Substitutional germanium on the arsenic site in rock-salt SnAs (1 in 16) was studied in LDA, where its D(E) averaged from about 0.4 eV below to about 0.4 eV above E<sub>F</sub> equals 0.356 states/eV per atom. The neutral nitrogen self-interstitial in ZrTiN<sub>2</sub> (zirconium titanium nitride) in P3m1 (36-atom cell) was studied in rSCAN, where its D(E) averaged from about 0.4 eV below to about 0.4 eV above E<sub>F</sub> equals 0.293 states/eV per atom.